{"formula": "Si", "case": "(Sn_{Si} + Zn_{Si}) complex, charge -1, spin 1/2, about C3v symmetry, nucleus: Si with 4 Si at 2.35 to 2.36 Å, 3.91 Å from the atom with the most spin, mean of 3 alike", "xc": "DD-PBE0 on HSE06 geometries", "remark": "the isotropic part lacks core polarization", "isotropic ²⁹Si hyperfine coupling a [MHz]": -13.6, "axial ²⁹Si hyperfine coupling b (A∥ = a + 2b) [MHz]": -3.73}